polar o-phase (Pca21) Hf0.5Zr0.5O2(001) with HfN(110) top and bottom contacts shorted together, 8 cation planes thick, ordered alloy, rock-salt HfN strained to fit the film, abrupt single-domain model, polarization counted from cubic fluorite, at the interface that the polarization points toward
functional: r2SCAN+rVV10
remark: not checked against measurements; the electrode is strained by up to 5.1%; the film reconstructed here
N_contacts/A for Hf(film)–N(electrode): 2.5 per nm²
shortest contact distance between film Hf and electrode N atoms: 2.32 angstrom
average Hf–N contact length (Hf in the film, N in the electrode): 2.34 angstrom
N_contacts/A for Zr(film)–Hf(electrode): 15.1 per nm²
shortest contact distance between film Zr and electrode Hf atoms: 2.94 angstrom
average Zr–Hf contact length (Zr in the film, Hf in the electrode): 3.30 angstrom